ordered CaIr2Ga1.5Al0.5 [P-4m2, #115] was studied in r2SCAN+SOC, where its electronic density of states near the Fermi level (within about 0.4 eV) equals 0.396 states/eV per atom. The point defect Mo_Ti in TiNb6Ga [Amm2, #38] (1 in 4) was studied in r2SCAN, where its substitutional energy equals 0.18 eV. Ga3BNP3 [Cm, #8] was studied in TPSS (remark: doubtful: it includes the strain energy of another functional's geometry), where its E_form equals -0.27 eV per atom. Within vdW-DF2, BaLaAgS3(010) [P2_1/m, #11] (8.5 Å film) is found to have a theoretical smallest valence-to-conduction band gap at the same k-point of 1.752 eV. Within r2SCAN, the point defect Sb_Si (site 2 of 5) in ordered W0.6Mo0.4Si2 [I4/mmm, #139] (2.5% Sb) is found to have an electronic density of states near the Fermi level (within about 0.4 eV) of 0.106 states/eV per atom. PdNiF2(11-20) [R-3m, #166] (7.1 Å film) was studied in r2SCAN, where its electronic density of states near the Fermi level (within about 0.2 eV) equals 0.591 states/eV per atom, its degree of spin polarisation around E_F equals -43.15 % and its largest local magnetic moment (spin contribution) equals 1.648 Bohr magnetons. The point defect Pb_P (4-fold site) in Sr2Zn2P3 [P-1, #2] (1 in 12) was studied in r2SCAN (remark: doubtful), where its net magnetic moment of the simulation cell (spin only) equals 0.222 Bohr magnetons and its largest local magnetic moment (spin contribution) equals 0.036 Bohr magnetons. The point defect Ag_Cu in Ni3CuO [Pm-3m, #221] (1 in 8) was studied in LDA+U, where its electronic density of states near the Fermi level (within about 0.4 eV) equals 0.549 states/eV per atom. The point defect Bi_Nb in 1T-NbTe2 (25% Bi) was studied in r2SCAN+D3(BJ), where its a equals 3.931 Å, its c-axis lattice parameter equals 6.613 Å, its avg. dopant–NN distance (6 neighbors) equals 3.004 Å and its per-atom volume change ΔV/V_0 equals 9.510 %. Within r2SCAN+D3(BJ), Ti4Ru [R-3m, #166] is found to have a V/N of 15.6 Å^3/atom. The neutral point defect V_Mo (14-fold site) in Ta5Mo4Fe [P4/mmm, #123] (40-atom cell) was studied in r2SCAN (remark: doubtful: the result may have an error that comes from the set-up or the analysis), where its mean radial shift ⟨Δr⟩ of the defect's first neighbours (negative if inward) equals -0.023 Å. The neutral point defect Sn_Hg in Cu2HgSnSe3Te [Cm, #8] (32-atom cell) was studied in PBEsol, where its electronic density of states near the Fermi level (within about 0.4 eV) equals 0.168 states/eV per atom. A slab model of the (110) surface of ThSe (about 10 Å thick, with Hf for the outermost Th) was studied in v2-sregTM, where its electronic density of states near the Fermi level (within about 0.2 eV) equals 0.756 states/eV per atom. The point defect Cu_Ir in La2IrGe3 [P6/mmm, #191] (1 in 4) was studied in r2SCAN, where its substitutional energy equals 0.72 eV. Within vdW-DF-C09, the (100) surface of Ca2HfO4 [Pbam] (11.4 Å film) is found to have a theoretical band-gap energy of 2.57 eV. Within MACE-MPA-0 (machine-learned potential), Fe3Co6Ni2Pd4 [Cm, #8] is found to have a bulk elastic modulus of 172 GPa. Within r2SCAN+D3(BJ), the point defect In_Ta in TaS2 [R-3m, #166] (14.3% In) is found to have an a of 3.444 Å, a c-axis lattice parameter of 18.10 Å, an avg. dopant–NN distance (6 neighbors) of 2.574 Å and a per-atom volume change ΔV/V_0 of 4.645 %. The (11-20) surface of InGaNAs [R3m] (3.7 Å film) was studied in HISS, where its theoretical band-gap energy equals 2.53 eV. Within r2SCAN+rVV10, the point defect Hg_Ga (5-fold site) in Ba2Zn4Ga3Ge [C222, #21] (1 in 9) (remark: doubtful) is found to have a substitutional energy of 0.07 eV. Within PBEsol, Zn3SeTe2 [Cc, #9] is found to have a directionally averaged hole effective mass (harmonic mean) of 0.219 m_0, a G_Hill of 25.53 GPa, a Hill Young's modulus E_H of 66.27 GPa, a VRH Poisson's ratio of 0.298 and a polycrystalline longitudinal elastic wave velocity v_l of 3.958 km/s. stetindite (CeSiO4) was studied in HSEsol, where its theoretical band-gap energy equals 3.29 eV. Within LDA, the point defect Bi_S in LaCu3S3 [R-3, #148] (1 in 12) (remark: doubtful: it includes the strain energy of another functional's geometry) is found to have a substitutional energy of 3.20 eV. The neutral point defect Zn_Hf (13-fold site) in Hf3Pt2PdZnIn2 [Cm, #8] (27-atom cell, from the pure elements) was studied in r2SCAN (remark: doubtful: a label or description may not fit the structure that was computed), where its defect formation energy equals 1.65 eV. The (100) surface of MgPd2As [Cmcm] (8.3 Å film) was studied in r2SCAN, where its surface energy equals 0.99 J/m^2. The neutral point defect V_H in a sheet of H3OBr (35-atom cell) was studied in PBEsol, where its net magnetic moment of the simulation cell (spin only) equals 1 Bohr magnetons and its largest local magnetic moment (spin contribution) equals 0.354 Bohr magnetons. The neutral point defect V_Se (site 1 of 2) in ordered HgS0.25Se0.5Te0.25 [P1, #1] (32-atom cell, from the pure elements) was studied in vdW-DF2 (remark: doubtful: it includes the strain energy of another functional's geometry), where its defect formation energy equals 0.37 eV. Zr2Ti2CrN5(110) [I4/mmm, #139] (8.7 Å film) was studied in BLYP, where its electronic density of states near the Fermi level (within about 0.2 eV) equals 0.386 states/eV per atom, its degree of spin polarisation around E_F equals -7.53 % and its largest local magnetic moment (spin contribution) equals 3.442 Bohr magnetons. The neutral point defect Sb_i in Zr5Sb3 [P6_3/mcm, #193] (48-atom cell) was studied in SCAN+rVV10, where its electronic density of states near the Fermi level (within about 0.4 eV) equals 0.704 states/eV per atom. The point defect Hf_Ni in wolframite-type NiMoO4 (1 in 4) was studied in PBEsol (remark: not the ground state), where its net magnetic moment of the simulation cell (spin only) equals 4 Bohr magnetons and its largest local magnetic moment (spin contribution) equals 1.261 Bohr magnetons. Within r2SCAN, a neutral Al vacancy in Cu2ZnAlTe4 [I-42m] (32-atom cell) is found to have an electronic density of states near the Fermi level (within about 0.4 eV) of 0.545 states/eV per atom. GeSi5C5Sn [Pm, #6] was studied in AM05, where its electronic density of states near the Fermi level (within about 0.4 eV) equals 0.082 states/eV per atom. The (100) surface of W5Mo4 [C2/m] (18.9 Å film) was studied in EAM (force field), where its surface energy equals 2.91 J/m^2.